Calculated properties

## gaseous Te(OH)(OiPr)⁺, doublet, cation of: hydroxo(isopropoxo)tellurium
ωB97X-D3(BJ) results
shortest Te–O bond length (central atom to ligand): 1.869 Å
longest center-to-ligand Te–O distance: 1.875 Å
angle O-Te-O: 94 °